With DFT (r2SCAN), we obtain for the (001) surface plane of CaNi4Si2 (calcium nickel silicide) in P4_2/mnm (film thickness 7.2 Å) a surface energy of 2.0 J/m2.